At the mTASK level, substitutional Li on the Mg site in intermetallic Mg<sub>2</sub>Rh [I4/mcm] (substituted fraction x = 1/16) shows a density of states within about 0.4 eV of the Fermi energy of 0.377 states/eV per atom.
At the PBEsol level, a neutral Nb vacancy (next to 6 Mo and 2 Rh) in Nb6Mo5Rh [C2/m] (24-atom cell) shows a density of states within about 0.4 eV of the Fermi energy of 0.788 states/eV per atom.
At the r2SCAN level, Cu substituting for Si (site 2 of 3) in Fe11Si5 [Pm-3m] (1 in 10) shows a density of states within about 0.4 eV of the Fermi energy of 0.713 states/eV per atom and a highest spin moment of any atom of 2.732 μB.
At the HSE06+D3(BJ) level, substitutional Bi on the Te site (site 1 of 3) in In<sub>4</sub>SSe<sub>2</sub>Te<sub>3</sub> [Cm] (substituted fraction x = 1/9) shows a density of states within about 0.4 eV of the Fermi energy of 0.189 states/eV per atom.
At the PBEsol level, hafnium nitride (Hf<sub>5</sub>N<sub>4</sub>) [R-3m] shows a density of states within about 0.4 eV of the Fermi energy of 0.430 states/eV per atom.
At the r2SCAN level, a neutral Te vacancy in PdBiTe [P213] (24-atom cell) shows a density of states within about 0.4 eV of the Fermi energy of 0.431 states/eV per atom.
At the HSE06 level, a neutral vacancy on the Au sublattice in intermetallic Ni<sub>7</sub>Au<sub>2</sub> [P-31m] (27-atom supercell) shows a density of states within about 0.4 eV of the Fermi energy of 0.282 states/eV per atom, a DOS spin polarization near E<sub>F</sub> of -34.07 %, a total magnetization of the cell of 18.76 μB and a highest spin moment of any atom of 1.091 μB.
According to HSE06, TaNb [R-3m] has a density of states within about 0.4 eV of the Fermi energy of 0.694 states/eV per atom, a Voigt–Reuss–Hill shear modulus of 65.25 GPa, a polycrystalline Young's modulus (Hill) of 176.6 GPa, a maximum zone-centre vibrational frequency of the computational cell of 335.4 cm^-1, a ΔH<sub>mix</sub> from the Fd-3m end members Nb and Ta of -43.98 meV atom⁻¹ and a Hill-averaged Poisson ratio of 0.353.
At the AM05 level, Zr6CoAs2 [P31m] shows a density of states within about 0.4 eV of the Fermi energy of 0.870 states/eV per atom.
At the BEEF-vdW level, neutral Ni on the Al site (next to 6 Al, 2 Cu, 2 Ni and 4 Pt) in intermetallic Pt<sub>2</sub>Ni<sub>3</sub>CuAl<sub>6</sub> [Amm2] (24-atom supercell) shows a density of states within about 0.4 eV of the Fermi energy of 0.411 states/eV per atom.
At the PBEsol level, a neutral vacancy on the Pd sublattice in calcium palladium silicide (Ca<sub>2</sub>Pd<sub>3</sub>Si) [R-3m] (24-atom supercell) shows a density of states within about 0.4 eV of the Fermi energy of 0.375 states/eV per atom.
According to HSE06, substitutional Ta on the Hf site (3-fold site) in Hf<sub>4</sub>BiAsP<sub>2</sub> [P-6m2] (substituted fraction x = 1/16) has a density of states within about 0.4 eV of the Fermi energy of 0.198 states/eV per atom.
At the SOGGA level, Ga substituting for Au (4-fold site) in La2IrAu3Al4 [C222] (1 in 9) (remark: doubtful: the average over energy may be far from the value at the Fermi level itself, and can even change the other way) shows a density of states within about 0.4 eV of the Fermi energy of 0.563 states/eV per atom.
According to optB86b-vdW, neutral Hf on the Al site (site 2 of 3) in intermetallic HfRh<sub>6</sub>Al<sub>5</sub> [C2/m] (36-atom supercell) has a density of states within about 0.4 eV of the Fermi energy of 0.440 states/eV per atom.
According to vdW-DF2, a neutral vacancy on the Nb sublattice in niobium platinum silicide (Nb<sub>2</sub>PtSi<sub>2</sub>) [P4/mbm] (30-atom supercell) has a density of states within about 0.4 eV of the Fermi energy of 0.521 states/eV per atom.
At the AM05 level, molybdenum mononitride (MoN) [P31c] shows a density of states within about 0.4 eV of the Fermi energy of 0.391 states/eV per atom.